ωB97X-D3(BJ) gives the transition state of the gas-phase silylation Co(CH2CHCH2)(CO)3 + Si2Cl6 → Co(SiCl3)(CO)3 + SiCl3CH2CHCH2 (singlet path) a breaking Co–C bond length of 2.20 angstrom, a bond order (Mayer) of the Co–C bond undergoing cleavage of 1.09, a length of the breaking Si–Si bond of 2.47 angstrom, a Mayer bond order (MBO) of the Si–Si bond being broken of 0.70, a r(Co–Si) for the bond being formed of 2.76 angstrom and a forming-bond Co-Si Mayer BO of 0.22.